## rhombohedral TiMo (R3̄m)
PET-OMat-S (machine-learned potential) results
total energy with respect to the Cmmm structure: 251.3 meV per atom

## RhCo3 (P-6m2)
revPBE results
remark: doubtful: it includes the strain energy of another functional's geometry
total energy with respect to the Cmmm structure: -8.72 meV per atom

## hexagonal TiSi (P6₃/mmc)
rSCAN results
remark: doubtful: it includes the strain energy of another functional's geometry
total energy with respect to the Cmmm structure: 112.1 meV per atom

## orthorhombic TiFeH₂ (Pmma)
r2SCAN results
remark: doubtful: it includes the strain energy of another functional's geometry
total energy with respect to the Cmmm structure: -25.70 meV per atom

## orthorhombic Nb₂S₅ (Pbam)
PBE results
total energy with respect to the Cmmm structure: -44.02 meV per atom

## AgZr2 (Fd-3m)
AM05 results
remark: doubtful: it includes the strain energy of another functional's geometry
total energy with respect to the Cmmm structure: -5.19 meV per atom

## GaAl (Pm-3m)
PBE results
remark: doubtful: it includes the strain energy of another functional's geometry
total energy with respect to the Cmmm structure: 53.70 meV per atom

## cubic VW (Pm3̄m)
r2SCAN results
remark: doubtful: it includes the strain energy of another functional's geometry
total energy with respect to the Cmmm structure: -6.95 meV per atom

## monoclinic SbNbO₄ (P2₁/c)
PBE results
remark: doubtful: it includes the strain energy of another functional's geometry
total energy with respect to the Cmmm structure: -152.1 meV per atom

## orthorhombic VSi (Amm2)
PBEsol results
remark: doubtful: it includes the strain energy of another functional's geometry
total energy with respect to the Cmmm structure: -30.89 meV per atom

## hexagonal CoNi₃ (P6₃/mmc)
PET-OMat-S (machine-learned potential) results
total energy with respect to the Cmmm structure: 5.20 meV per atom

## orthorhombic HfSi (Cmmm), Amm2 symmetry before relaxation
PET-MAD-S 1.6 (machine-learned potential) results
total energy with respect to the Cmmm structure: 0.39 meV per atom

## rhombohedral NbAg (R3̄m)
PET-OMAD-S (machine-learned potential) results
total energy with respect to the Cmmm structure: 27.54 meV per atom